Formula  Space group  System  Theory  Remark  Result
wurtzite GaN  -  missing Ga atom, charge -2, spin 1/2, about Cs symmetry, nucleus: Ga with 4 N at 1.95 to 1.96 Å, 3.49 Å from the atom with the most spin  DFT-HSE06  the isotropic part lacks core polarization  A<sub>iso</sub>(⁶⁹Ga) -7.35 MHz; anisotropic part (A∥ − a<sub>iso</sub>)/2 of the ⁶⁹Ga hyperfine interaction 0.46 MHz
otherwise H-saturated Ge(110) surface  -  band of the bend of GeH bonded to three Ge (the higher in wavenumber of 2 such; one mode per cell) at the reacting site after the step GeH3* → GeH* + H2(g) (at two bonded surface atoms (Ge-GeH3 and Ge-H)), 1.4 nm² cell  rev-vdW-DF2  not checked against measurements; the product may have lower forms  infrared band strength per cell for out-of-plane polarisation 0.0 km/mol
In + La system (two neutral atoms in free space)  -  lowest electronic state found, head-on collision, by centre-of-mass energy  scalar-relativistic ωB97M-V  not checked against measurements  r<sub>min</sub>(E = 1000 eV) 0.736 Å; r<sub>min</sub>(E = 3000 eV) 0.532 Å
HfO2  Pca21  N on O's site, charge 0, spin 1/2, on the O site with 3 Hf at a mean 2.10 Å, about C1 symmetry, nucleus: N with 3 Hf at 2.10 to 2.18 Å, part of the defect and with the most spin  DFT-HSE06  the electron may be partly the host's own  PAW-sphere p spin population of the atom 0.521 electrons